{"compound": "alpha-arsenic(III) telluride", "space_group": "No. 12", "system": "point defect Al_{As} (3-fold site), 1/12 substitution", "method": "HSE06+D3(BJ)", "substitution energy E_sub [eV]": -0.72}
{"compound": "WNb2TaS8", "space_group": "No. 44", "system": "point defect V_{Nb}^{0}, 24-atom cell, chemical potentials of the pure elements", "method": "PET-OMAD-S (machine-learned potential)", "remark": "doubtful: it includes the strain energy of another functional's geometry", "defect formation enthalpy ΔH_f [eV]": 6.01}
{"compound": "AlB2P2As", "space_group": "No. 4", "system": "point defect V_{P}^{0} (next to 4 B), 48-atom cell, chemical potentials of the pure elements", "method": "r2SCAN", "defect formation enthalpy ΔH_f [eV]": 4.76}
{"compound": "W3TaSe6Te2", "space_group": "No. 156", "system": "point defect As_{Te} (next to 3 Ta), 1/6 substitution", "method": "r2SCAN+D3(BJ)", "density of electronic states g(E) within roughly 0.4 eV on either side of the Fermi level [states/eV per atom]": 0.242}